CaMnC2O6 [R-3] / LAK / highest spin moment of any atom: 4.572 μ_B
magnesium orthosilicate [Fd-3m], Lu dopant on a Mg site, substituted fraction x = 1/8 / HSE06 (remark: doubtful: differences from other cells or methods may come from unequal k-meshes, smearings or other settings) / highest spin moment of any atom: 0.187 μ_B